Relaxed structures from a DFT study of these cases:
- a Si vacancy with added 2 H near the interface of pseudomorphic Si0.75Ge0.25 on Si(001)
- a Si vacancy near the interface of pseudomorphic Si0.75Ge0.25 on Si(001)

They can include metastable forms and reference structures, such as a clean host or a free molecule. Learned potentials proposed many of the starting structures, and made any amorphous part.

A periodic cell (Ge30H2Si209, charge -1, net moment 1 μB), relaxed in r2SCAN:
241
Lattice="12.174 0 0 0 12.174 0 0 0 32.9198" pbc="T T T"
Si 7.919 0.602 0.693
Si 11.569 1.856 0.697
Si 3.042 3.035 0.714
Si 6.684 4.29 0.695
Ge 10.347 5.478 0.719
Si 1.833 6.687 0.713
Si 5.473 7.928 0.712
Ge 9.126 9.138 0.719
Ge 0.633 10.312 0.695
Si 4.274 11.568 0.719
Ge 0.014 0.028 2.093
Si 3.66 1.219 2.086
Ge 7.311 2.446 2.089
Si 10.97 3.635 2.11
Si 2.408 4.853 2.067
Si 6.107 6.111 2.062
Si 9.751 7.312 2.125
Si 1.231 8.483 2.113
Si 4.859 9.742 2.093
Si 8.475 10.982 2.094
Ge 4.248 5.501 3.445
Si 7.91 6.715 3.445
Si 1.863 0.615 3.474
Si 5.469 1.803 3.468
Si 9.162 3.035 3.483
Si 0.602 4.28 3.466
Si 11.58 7.9 3.483
Si 3.039 9.14 3.472
Si 6.671 10.358 3.468
Ge 10.306 11.573 3.504
Si 6.085 0.008 4.848
Si 3.609 7.323 4.848
Si 7.293 8.522 4.799
Si 10.97 9.715 4.837
Si 2.462 10.979 4.832
Si 9.716 1.249 4.901
Ge 1.205 2.439 4.876
Ge 4.865 3.631 4.884
Ge 8.528 4.883 4.862
Si 0 6.082 4.864
Si 7.882 0.647 6.232
Si 1.817 6.69 6.232
Ge 5.475 7.891 6.212
Ge 9.13 9.088 6.213
Ge 0.614 10.375 6.232
Si 4.256 11.621 6.209
Si 11.528 1.834 6.279
Si 3.024 3.056 6.291
Si 6.701 4.259 6.271
Si 10.376 5.473 6.261
Si 3.647 1.232 7.628
Si 7.295 2.446 7.631
Si 10.948 3.659 7.649
Si 2.42 4.885 7.632
Si 6.072 6.06 7.633
Si 9.714 7.257 7.629
Si 1.2 8.506 7.592
Ge 4.872 9.791 7.607
Ge 8.53 10.983 7.625
Si 12.164 0.036 7.651
Si 1.822 0.641 8.998
Si 5.466 1.861 8.991
Si 9.114 3.041 9.009
Si 0.603 4.277 9.012
Si 4.251 5.455 8.996
Si 7.894 6.658 8.986
Ge 11.546 7.925 9.013
Ge 2.995 9.153 9.008
Si 6.699 10.36 9.009
Si 10.367 11.586 9.035
Ge 6.1 0.029 10.384
Si 9.722 1.224 10.381
Si 1.241 2.464 10.371
Si 4.853 3.655 10.389
Si 8.471 4.854 10.37
Si 0.012 6.086 10.396
Ge 3.644 7.278 10.416
Ge 7.3 8.511 10.389
Si 10.94 9.771 10.421
Si 2.361 10.996 10.38
Ge 10.306 5.52 11.748
Si 7.935 0.632 11.791
Ge 11.579 1.813 11.761
Si 3.032 3.07 11.77
Si 6.667 4.27 11.766
Si 1.794 6.688 11.804
Si 5.479 7.885 11.804
Si 9.123 9.169 11.789
Si 0.594 10.353 11.781
Ge 4.2 11.589 11.77
Si 7.299 2.455 13.126
Si 1.22 8.536 13.141
Si 3.595 1.254 13.154
Ge 10.947 3.677 13.195
Si 2.433 4.881 13.162
Si 6.064 6.075 13.175
Si 9.682 7.348 13.154
Ge 4.846 9.721 13.189
Si 8.515 10.981 13.164
Si 12.171 12.148 13.174
Si 1.816 0.588 14.528
Ge 5.458 1.841 14.535
Si 9.071 3.068 14.53
Si 0.637 4.289 14.545
Si 7.882 6.712 14.531
Ge 11.535 7.957 14.528
Si 6.698 10.374 14.542
Si 10.343 11.561 14.531
Si 4.228 5.508 14.559
Si 2.995 9.116 14.576
Ge 9.708 1.231 15.916
Ge 1.217 2.438 15.921
Si 4.848 3.693 15.926
Si 8.482 4.877 15.891
Si 7.266 8.54 15.889
Si 10.941 9.784 15.944
Si 2.405 10.957 15.918
Si 6.069 12.162 15.932
Ge 0.013 6.101 15.964
Si 3.585 7.31 15.965
Si 9.08 9.153 17.245
Si 7.873 0.599 17.311
Si 11.549 1.849 17.316
Si 3.055 3.08 17.311
Si 6.675 4.28 17.28
Si 10.292 5.449 17.262
Si 5.449 7.931 17.273
Si 0.604 10.353 17.315
Si 4.236 11.563 17.28
Si 1.774 6.811 17.426
Si 9.601 7.277 18.543
Si 12.166 0.021 18.645
Si 3.651 1.229 18.648
Si 7.289 2.449 18.644
Si 6.047 6.096 18.643
Si 10.932 3.668 18.664
Si 2.409 4.903 18.665
Si 4.856 9.747 18.657
Si 8.527 10.958 18.661
Si 1.049 8.611 18.832
H 10.764 7.696 19.355
Si 1.834 0.593 20.009
Si 5.477 1.828 20.013
Si 9.116 3.04 20.015
Si 0.61 4.227 20.018
Si 4.241 5.482 20.02
Si 7.867 6.693 20.002
Si 3.015 9.142 19.997
Si 6.698 10.346 20.005
Si 10.374 11.543 20.02
H 11.884 7.151 20.652
Si 11.116 9.652 21.19
Si 6.105 0.002 21.369
Si 9.748 1.207 21.356
Si 1.228 2.409 21.371
Si 4.873 3.656 21.372
Si 8.523 4.875 21.363
Si 3.659 7.324 21.366
Si 7.338 8.533 21.37
Si 2.465 10.958 21.383
Si 0.054 5.97 21.474
Si 9.259 9.128 22.618
Si 7.936 0.595 22.726
Si 11.571 1.809 22.728
Si 3.051 3.041 22.733
Si 6.706 4.258 22.73
Si 5.5 7.92 22.721
Si 0.605 10.345 22.692
Si 4.284 11.574 22.733
Si 10.344 5.446 22.758
Si 1.871 6.682 22.768
Si 8.569 10.913 24.041
Si 3.667 1.218 24.095
Si 7.32 2.423 24.086
Si 10.96 3.624 24.105
Si 2.467 4.859 24.115
Si 6.101 6.09 24.087
Si 9.76 7.319 24.06
Si 1.228 8.534 24.077
Si 4.889 9.741 24.087
Si 0.02 12.157 24.082
Si 1.835 0.61 25.448
Si 7.938 6.703 25.433
Si 11.58 7.911 25.439
Si 3.055 9.134 25.44
Si 6.733 10.34 25.425
Si 10.361 11.555 25.435
Si 5.495 1.824 25.451
Si 9.137 3.025 25.462
Si 0.619 4.256 25.453
Si 4.29 5.472 25.464
Si 9.749 1.199 26.814
Si 1.232 2.434 26.815
Si 4.893 3.646 26.819
Si 8.534 4.87 26.801
Si 0.01 6.088 26.808
Si 3.664 7.308 26.804
Si 7.321 8.52 26.802
Si 10.969 9.734 26.804
Si 2.449 10.958 26.806
Si 6.108 12.162 26.797
Si 7.92 0.601 28.173
Si 11.576 1.823 28.172
Si 3.059 3.046 28.174
Si 6.713 4.26 28.175
Si 10.357 5.474 28.168
Si 1.839 6.698 28.166
Si 5.492 7.912 28.161
Si 9.143 9.13 28.168
Si 0.622 10.347 28.165
Si 4.276 11.564 28.165
Si 3.666 1.218 29.532
Si 7.313 2.429 29.535
Si 10.965 3.65 29.536
Si 2.447 4.874 29.53
Si 6.089 6.086 29.529
Si 9.743 7.299 29.526
Si 1.23 8.524 29.529
Si 4.883 9.735 29.523
Si 8.53 10.953 29.536
Si 0.015 12.171 29.53
Si 1.838 0.609 30.894
Si 5.484 1.829 30.903
Si 9.135 3.039 30.897
Si 0.623 4.265 30.892
Si 4.265 5.483 30.901
Si 7.911 6.698 30.887
Si 11.572 7.908 30.88
Si 3.062 9.127 30.89
Si 6.699 10.349 30.893
Si 10.36 11.572 30.889
Si 8.501 4.867 32.242
Si 0.024 6.097 32.248
Si 7.281 8.516 32.248
Si 10.959 9.735 32.225
Si 2.479 10.961 32.244
Si 9.749 1.218 32.264
Si 1.226 2.437 32.256
Si 4.863 3.655 32.266
Si 3.655 7.306 32.27
Si 6.093 12.172 32.262

A periodic cell (Ge30H2Si209, charge +2), relaxed in r2SCAN:
241
Lattice="12.174 0 0 0 12.174 0 0 0 32.9198" pbc="T T T"
Si 7.915 0.592 0.699
Si 11.563 1.847 0.704
Si 3.036 3.025 0.723
Si 6.679 4.279 0.701
Ge 10.342 5.467 0.724
Si 1.827 6.677 0.72
Si 5.467 7.915 0.718
Ge 9.121 9.127 0.725
Ge 0.628 10.302 0.704
Si 4.268 11.557 0.727
Ge 0.014 0.02 2.098
Si 3.659 1.209 2.091
Ge 7.31 2.437 2.093
Si 10.969 3.627 2.115
Si 2.407 4.845 2.073
Si 6.105 6.1 2.067
Si 9.751 7.302 2.129
Si 1.231 8.474 2.118
Si 4.858 9.731 2.097
Si 8.475 10.972 2.097
Ge 4.248 5.493 3.447
Si 7.911 6.706 3.444
Si 1.864 0.607 3.476
Si 5.47 1.795 3.468
Si 9.163 3.026 3.483
Si 0.603 4.272 3.467
Si 11.581 7.891 3.483
Si 3.041 9.132 3.473
Si 6.673 10.35 3.467
Ge 10.309 11.565 3.504
Si 6.092 0.001 4.845
Si 3.614 7.317 4.849
Si 7.299 8.516 4.798
Si 10.978 9.709 4.836
Si 2.469 10.971 4.832
Si 9.724 1.242 4.899
Ge 1.212 2.433 4.875
Ge 4.87 3.624 4.882
Ge 8.534 4.876 4.859
Si 0.006 6.075 4.864
Si 7.892 0.64 6.226
Si 1.825 6.683 6.229
Ge 5.484 7.885 6.207
Ge 9.14 9.08 6.206
Ge 0.624 10.368 6.228
Si 4.266 11.615 6.205
Si 11.539 1.826 6.274
Si 3.033 3.049 6.286
Si 6.708 4.253 6.263
Si 10.383 5.464 6.254
Si 0.007 0.03 7.646
Si 3.662 1.227 7.622
Si 7.308 2.442 7.623
Si 10.961 3.652 7.641
Si 2.432 4.879 7.627
Si 6.084 6.056 7.625
Si 9.727 7.251 7.622
Si 1.214 8.501 7.587
Ge 4.889 9.788 7.603
Ge 8.546 10.979 7.616
Si 1.841 0.634 8.99
Si 5.482 1.858 8.979
Si 9.13 3.034 8.996
Si 0.617 4.269 9.001
Si 4.268 5.45 8.985
Si 7.909 6.65 8.973
Ge 11.561 7.917 9.002
Ge 3.014 9.147 8.998
Si 6.72 10.358 8.999
Si 10.383 11.578 9.023
Ge 6.128 0.034 10.375
Si 9.738 1.218 10.367
Si 1.259 2.459 10.358
Si 4.875 3.654 10.378
Si 8.492 4.848 10.353
Si 0.031 6.08 10.383
Ge 3.666 7.273 10.405
Ge 7.323 8.507 10.372
Si 10.962 9.766 10.408
Si 2.39 10.99 10.373
Ge 11.597 1.803 11.739
Si 3.055 3.067 11.749
Ge 10.327 5.511 11.73
Si 7.958 0.636 11.785
Si 6.697 4.261 11.751
Si 1.818 6.677 11.787
Si 5.509 7.878 11.787
Si 9.144 9.165 11.771
Si 0.617 10.349 11.763
Ge 4.233 11.589 11.756
Si 3.628 1.259 13.133
Si 7.328 2.464 13.129
Si 2.455 4.872 13.147
Si 9.707 7.342 13.129
Si 1.253 8.532 13.115
Si 8.537 10.978 13.144
Ge 10.964 3.664 13.169
Si 6.101 6.068 13.152
Ge 4.892 9.716 13.173
Si 0.021 12.146 13.153
Si 1.843 0.601 14.492
Ge 5.484 1.839 14.523
Si 9.109 3.075 14.534
Si 0.654 4.26 14.515
Si 4.276 5.482 14.525
Si 7.92 6.709 14.521
Ge 11.563 7.951 14.493
Si 3.034 9.113 14.541
Si 6.74 10.373 14.542
Si 10.359 11.568 14.502
Ge 9.727 1.224 15.906
Ge 1.239 2.427 15.914
Si 4.874 3.686 15.922
Si 8.506 4.895 15.901
Ge 0.033 6.085 15.908
Si 3.668 7.301 15.898
Si 7.308 8.523 15.891
Si 10.969 9.785 15.894
Si 2.464 10.978 15.858
Si 6.091 12.162 15.918
Si 0.638 10.411 17.212
Si 7.883 0.608 17.294
Si 11.563 1.84 17.304
Si 3.078 3.063 17.303
Si 6.707 4.276 17.283
Si 10.36 5.458 17.291
Si 1.871 6.706 17.295
Si 5.492 7.925 17.271
Si 9.148 9.175 17.261
Si 4.258 11.566 17.265
Si 9.535 7.256 18.504
Si 1.272 8.603 18.548
Si 0.024 0.013 18.635
Si 3.665 1.219 18.641
Si 7.295 2.44 18.647
Si 6.081 6.092 18.635
Si 4.86 9.742 18.634
Si 8.49 10.958 18.65
Si 10.95 3.648 18.672
Si 2.442 4.881 18.664
H 0.024 8.307 19.317
Si 1.835 0.618 20.006
Si 5.478 1.823 20.015
Si 9.121 3.027 20.011
Si 0.608 4.263 20.018
Si 4.268 5.477 20.027
Si 3.039 9.134 20.009
Si 6.676 10.341 20.012
Si 10.348 11.566 19.96
Si 7.909 6.682 20.054
H 11.626 7.161 20.679
Si 9.735 1.207 21.39
Si 1.218 2.433 21.376
Si 4.864 3.642 21.381
Si 8.516 4.835 21.398
Si 3.632 7.3 21.371
Si 7.27 8.52 21.378
Si 2.445 10.966 21.362
Si 6.081 12.168 21.374
Si 12.146 6.004 21.47
Si 10.861 9.957 21.547
Si 7.908 0.584 22.736
Si 11.57 1.807 22.734
Si 3.039 3.036 22.741
Si 6.684 4.241 22.747
Si 5.455 7.898 22.745
Si 0.645 10.32 22.74
Si 4.26 11.559 22.742
Si 10.321 5.413 22.795
Si 1.823 6.683 22.752
Si 9.093 9.076 22.76
Si 3.648 1.208 24.1
Si 7.3 2.413 24.106
Si 10.943 3.6 24.141
Si 2.43 4.854 24.109
Si 6.077 6.072 24.103
Si 9.736 7.266 24.129
Si 1.212 8.496 24.12
Si 4.86 9.729 24.1
Si 8.514 10.953 24.12
Si 12.161 12.166 24.108
Si 1.831 0.59 25.463
Si 5.473 1.806 25.463
Si 9.116 3.003 25.484
Si 0.607 4.241 25.47
Si 4.257 5.461 25.466
Si 7.899 6.674 25.474
Si 11.56 7.895 25.477
Si 3.043 9.119 25.468
Si 6.682 10.323 25.47
Si 10.347 11.541 25.471
Si 9.732 1.19 26.845
Si 1.212 2.416 26.828
Si 4.867 3.633 26.824
Si 8.513 4.844 26.83
Si 12.169 6.065 26.834
Si 3.647 7.287 26.823
Si 7.297 8.502 26.833
Si 10.954 9.72 26.837
Si 2.434 10.943 26.828
Si 6.082 12.159 26.828
Si 7.902 0.585 28.195
Si 11.565 1.81 28.192
Si 3.045 3.025 28.184
Si 6.687 4.241 28.189
Si 10.339 5.457 28.187
Si 1.825 6.682 28.185
Si 5.471 7.894 28.185
Si 9.124 9.116 28.191
Si 0.61 10.335 28.188
Si 4.258 11.551 28.19
Si 2.434 4.854 29.541
Si 6.075 6.068 29.545
Si 9.73 7.284 29.543
Si 1.219 8.509 29.546
Si 4.868 9.72 29.542
Si 0.005 12.16 29.548
Si 3.652 1.206 29.552
Si 7.296 2.416 29.551
Si 10.953 3.637 29.554
Si 8.516 10.94 29.556
Si 1.828 0.598 30.91
Si 5.472 1.815 30.918
Si 9.122 3.027 30.907
Si 0.613 4.252 30.905
Si 4.253 5.465 30.912
Si 7.899 6.684 30.899
Si 11.561 7.896 30.892
Si 3.05 9.114 30.905
Si 6.687 10.335 30.908
Si 10.35 11.561 30.902
Si 10.953 9.724 32.236
Si 9.742 1.207 32.273
Si 1.219 2.427 32.269
Si 4.855 3.642 32.279
Si 8.494 4.855 32.252
Si 0.017 6.085 32.258
Si 3.647 7.291 32.279
Si 7.274 8.502 32.259
Si 2.471 10.949 32.256
Si 6.085 12.159 32.274

A periodic cell (Ge30H2Si209, net moment 2 μB), relaxed in r2SCAN:
241
Lattice="12.174 0 0 0 12.174 0 0 0 32.9198" pbc="T T T"
Si 7.915 0.592 0.699
Si 11.563 1.847 0.703
Si 3.038 3.026 0.721
Si 6.68 4.28 0.7
Ge 10.344 5.468 0.724
Si 1.829 6.678 0.719
Si 5.469 7.918 0.718
Ge 9.121 9.128 0.724
Ge 0.628 10.302 0.701
Si 4.269 11.558 0.726
Ge 0.014 0.019 2.097
Si 3.66 1.21 2.09
Ge 7.311 2.437 2.092
Si 10.969 3.627 2.114
Si 2.408 4.844 2.071
Si 6.106 6.102 2.066
Si 9.752 7.303 2.128
Si 1.231 8.474 2.117
Si 4.859 9.732 2.097
Si 8.475 10.972 2.097
Ge 4.25 5.491 3.447
Si 7.912 6.705 3.446
Si 1.864 0.605 3.476
Si 5.471 1.793 3.47
Si 9.164 3.025 3.485
Si 0.604 4.27 3.468
Si 11.582 7.89 3.484
Si 3.041 9.131 3.474
Si 6.673 10.348 3.47
Ge 10.309 11.563 3.505
Si 6.09 -0.001 4.847
Si 3.614 7.314 4.848
Si 7.299 8.513 4.798
Si 10.976 9.706 4.837
Si 2.468 10.969 4.833
Si 9.723 1.24 4.9
Ge 1.212 2.43 4.876
Ge 4.871 3.622 4.883
Ge 8.535 4.874 4.86
Si 0.007 6.073 4.863
Si 7.89 0.637 6.229
Si 1.825 6.68 6.231
Ge 5.482 7.882 6.21
Ge 9.138 9.077 6.209
Ge 0.622 10.364 6.23
Si 4.263 11.611 6.208
Si 11.537 1.823 6.276
Si 3.032 3.046 6.289
Si 6.709 4.25 6.267
Si 10.384 5.462 6.257
Si 0.002 0.025 7.647
Si 3.659 1.222 7.624
Si 7.307 2.437 7.625
Si 10.961 3.648 7.643
Si 2.432 4.875 7.628
Si 6.085 6.052 7.628
Si 9.727 7.247 7.624
Si 1.212 8.496 7.59
Ge 4.885 9.782 7.604
Ge 8.542 10.973 7.619
Si 1.836 0.629 8.993
Si 5.479 1.853 8.983
Si 9.129 3.029 8.999
Si 0.616 4.265 9.005
Si 4.266 5.447 8.989
Si 7.909 6.647 8.978
Ge 11.559 7.913 9.007
Ge 3.01 9.142 9.004
Si 6.714 10.352 9.003
Si 10.379 11.573 9.027
Ge 6.12 0.024 10.375
Si 9.734 1.212 10.37
Si 1.257 2.453 10.361
Si 4.873 3.649 10.38
Si 8.492 4.843 10.357
Si 0.03 6.075 10.388
Ge 3.664 7.268 10.41
Ge 7.32 8.502 10.377
Si 10.957 9.76 10.414
Si 2.382 10.986 10.376
Ge 11.593 1.798 11.745
Ge 10.325 5.507 11.738
Si 7.952 0.626 11.785
Si 3.052 3.062 11.754
Si 6.694 4.256 11.753
Si 1.814 6.674 11.794
Si 5.505 7.873 11.793
Si 9.141 9.158 11.78
Si 0.612 10.343 11.771
Ge 4.225 11.581 11.76
Si 3.623 1.252 13.137
Si 7.324 2.451 13.125
Si 9.703 7.336 13.141
Si 1.246 8.525 13.125
Ge 10.96 3.657 13.177
Si 2.452 4.866 13.151
Si 6.104 6.062 13.158
Ge 4.886 9.713 13.176
Si 8.531 10.971 13.15
Si 0.014 12.138 13.161
Si 1.839 0.594 14.499
Ge 5.48 1.833 14.528
Si 9.095 3.067 14.533
Si 0.649 4.259 14.523
Si 4.273 5.477 14.524
Si 7.914 6.702 14.531
Ge 11.559 7.946 14.508
Si 3.03 9.107 14.547
Si 6.732 10.361 14.546
Si 10.355 11.557 14.514
Ge 9.723 1.22 15.909
Ge 1.233 2.421 15.918
Si 4.876 3.683 15.925
Si 8.517 4.881 15.904
Ge 0.021 6.074 15.925
Si 3.673 7.293 15.901
Si 7.319 8.528 15.9
Si 10.956 9.775 15.915
Si 2.457 10.969 15.868
Si 6.092 12.155 15.922
Si 0.634 10.403 17.224
Si 7.886 0.596 17.304
Si 11.558 1.832 17.313
Si 3.075 3.058 17.304
Si 6.704 4.275 17.282
Si 10.331 5.464 17.294
Si 1.873 6.7 17.291
Si 5.496 7.917 17.27
Si 9.141 9.138 17.276
Si 4.26 11.559 17.27
Si 0.009 0.001 18.647
Si 3.663 1.213 18.644
Si 7.298 2.439 18.647
Si 6.088 6.092 18.65
Si 9.665 7.282 18.592
Si 1.29 8.592 18.552
Si 4.875 9.737 18.639
Si 10.943 3.652 18.664
Si 2.438 4.874 18.666
Si 8.517 10.947 18.652
H 0.057 8.286 19.331
Si 1.833 0.606 20.007
Si 5.48 1.821 20.014
Si 9.12 3.038 20.018
Si 0.603 4.251 20.015
Si 4.265 5.475 20.018
Si 7.916 6.695 20.023
Si 3.051 9.137 20.008
Si 6.695 10.34 20.011
Si 10.352 11.554 19.998
H 11.655 7.15 20.667
Si 9.737 1.207 21.369
Si 1.217 2.425 21.372
Si 4.866 3.645 21.377
Si 8.515 4.86 21.382
Si 3.641 7.3 21.37
Si 7.295 8.517 21.378
Si 10.926 9.806 21.433
Si 2.438 10.956 21.372
Si 6.088 12.167 21.373
Si 12.16 5.997 21.463
Si 7.917 0.588 22.734
Si 11.564 1.806 22.733
Si 3.04 3.037 22.736
Si 6.691 4.248 22.739
Si 1.827 6.687 22.75
Si 5.468 7.905 22.735
Si 9.123 9.108 22.741
Si 0.614 10.338 22.735
Si 4.261 11.56 22.736
Si 10.323 5.423 22.785
Si 3.65 1.211 24.098
Si 7.304 2.417 24.096
Si 10.946 3.608 24.127
Si 2.435 4.858 24.104
Si 6.081 6.077 24.097
Si 9.736 7.284 24.106
Si 1.213 8.513 24.102
Si 4.866 9.732 24.097
Si 8.517 10.94 24.106
Si 0.004 12.164 24.103
Si 1.827 0.606 25.464
Si 5.476 1.814 25.457
Si 9.119 3.013 25.477
Si 0.607 4.248 25.464
Si 4.26 5.467 25.462
Si 7.907 6.684 25.462
Si 11.561 7.902 25.462
Si 3.04 9.126 25.458
Si 6.687 10.338 25.465
Si 10.348 11.551 25.459
Si 9.734 1.194 26.834
Si 1.219 2.429 26.828
Si 4.87 3.64 26.82
Si 8.515 4.854 26.822
Si 12.17 6.076 26.823
Si 3.649 7.297 26.816
Si 7.3 8.511 26.822
Si 10.954 9.728 26.823
Si 2.433 10.952 26.82
Si 6.079 12.164 26.824
Si 7.904 0.592 28.188
Si 11.565 1.818 28.186
Si 3.047 3.037 28.184
Si 6.691 4.247 28.184
Si 10.342 5.463 28.18
Si 1.825 6.689 28.179
Si 5.474 7.901 28.177
Si 9.127 9.121 28.182
Si 0.609 10.34 28.179
Si 4.255 11.558 28.186
Si 3.651 1.212 29.548
Si 7.298 2.421 29.546
Si 10.954 3.643 29.549
Si 2.437 4.866 29.54
Si 6.077 6.075 29.54
Si 9.732 7.291 29.537
Si 1.22 8.516 29.54
Si 4.87 9.726 29.536
Si 8.518 10.945 29.548
Si 0.004 12.165 29.541
Si 1.826 0.601 30.907
Si 5.474 1.818 30.915
Si 9.124 3.031 30.904
Si 0.615 4.256 30.901
Si 4.255 5.472 30.911
Si 7.901 6.688 30.895
Si 11.562 7.9 30.888
Si 3.051 9.117 30.901
Si 6.689 10.338 30.903
Si 10.35 11.564 30.898
Si 8.495 4.859 32.249
Si 10.953 9.727 32.232
Si 9.742 1.21 32.271
Si 1.219 2.43 32.266
Si 4.857 3.646 32.275
Si 0.018 6.09 32.256
Si 3.65 7.297 32.278
Si 7.275 8.506 32.255
Si 2.472 10.953 32.252
Si 6.086 12.162 32.271
